1. La₂CuNiO₅ (space group P2/c, #13): r²SCAN+U V/N 13.0 Å^3/atom
2. selenium monoxide (SeO) (space group P3₁21, #152): r²SCAN+rVV10 ρ_calc 3.65 g cm⁻³, energy relative to the most stable decomposition products 155 meV per atom, cohesion energy 3.19 eV per atom
3. KNiO₂ (space group C2/m, #12): r²SCAN, under hydrostatic pressure B (hydrostatic compression) 28 GPa
4. NiFe3O5F (space group P21): r²SCAN+U bulk modulus B0 192 GPa
5. Zr₂IrSn (space group P1̄, #2), NSP calculation: DFT-r2SCAN ρ_calc 9.73 g cm⁻³, cohesion energy 6.23 eV per atom, total DOS at the Fermi energy 0.48 per eV per atom
6. ZrWO4 (space group Imm2): DFT-r2SCAN magnetic moment per atom 0.00 μ_B/atom
7. NiAl2(P2S6)S2 (space group C2/m): r²SCAN+rVV10 energy gain ΔE of the lowest spin order identified, collinear or noncollinear, vs. the candidate's own order 0.0 meV per magnetic atom, stabilisation energy of non-collinear magnetic order at fixed crystal structure 0.0 meV per magnetic atom, energy gain of noncollinear order over the lowest collinear state 0.0 meV per magnetic atom, E(lowest coplanar or collinear) − E(noncoplanar) 0.0 meV per magnetic atom, EFM − E_min (minimum over collinear and non-collinear orders) 28 meV per magnetic atom, magnetization allowing for noncollinear spins 0.00 T
8. Nb₂WCoB₃ (space group Cmcm, #63), (001) surface plane: DFT-r2SCAN E_vac − EF 4.22 eV
9. CuMnOSe (space group P4/nmm): r²SCAN+rVV10 magnetic moment per atom 0.00 μ_B/atom
10. AlSiNSeF₂ (space group P2₁/c, #14): r²SCAN+rVV10 V/N 14.9 Å^3/atom
11. MnRhSi (space group Pnma, #62), (201) surface plane: DFT-r2SCAN surface energy γ 1.81 J/m²
12. Ca₅LaCo₆N₆ (space group C222, #21): DFT-r2SCAN bulk modulus B0 106 GPa
13. Cs₄WS₅ (space group P2₁/m, #11): DFT-r2SCAN electronic contribution to the dielectric constant from r2SCAN 4.19
14. Mg2WSe5 (space group Pc): r²SCAN+rVV10 ρ_calc 5.71 g cm⁻³, energy relative to the most stable decomposition products 78 meV per atom, cohesion energy 4.09 eV per atom
15. MnTlAs (space group P4/nmm, #129), (001) surface plane: DFT-r2SCAN surface energy γ 0.09 J/m²
16. iridium sesquioxide (Ir₂O₃) (space group Pmn2₁, #31): DFT-r2SCAN enthalpy of formation -0.77 eV per atom